DFT results

SG4 predicts that the (010) surface of monoclinic FrPbSb [C2/m] (t_film = 9.2 Å) has a work function φ of 2.85 eV. r²SCAN+SOC predicts that the point defect Cu(W) in hexagonal WRh3 [P63/mmc] (substitution level 1/6) has a substitutional energy of 1.19 eV.